Simulation summary

r²SCAN run on rhombohedral YZrN₂ in R-3m, rhombohedral finished: ρ(300 K) = 14 uOhm cm
GGA-PBEsol run on V2MoIr in Fm-3m finished: ρ(300 K) = 47 uOhm cm